At the r²SCAN+rVV10 level, an α-In2Se3-type monolayer of Al2SeTe2 (Se-Al-Te-Al-Te from the bottom) (the polar form is the one with its fourfold metal below, uniform polarization reversal at fixed lattice, starting with the fourfold metal below and sixfold above, s is the path length over all atoms) (remark: not checked against measurements) shows an electrostatic potential step ΔV at path length s = 0.37 Å (upper minus lower vacuum) of -1.37 V, an electrostatic potential step ΔV at path length s = 0.75 Å (upper minus lower vacuum) of -1.27 V, an electrostatic potential step ΔV at path length s = 1.27 Å (upper minus lower vacuum) of -1.01 V, an electrostatic potential step ΔV at path length s = 1.63 Å (upper minus lower vacuum) of -0.79 V, an electrostatic potential step ΔV at path length s = 2.03 Å (upper minus lower vacuum) of -0.45 V and an electrostatic potential step ΔV at path length s = 2.52 Å (upper minus lower vacuum) of 0.21 V.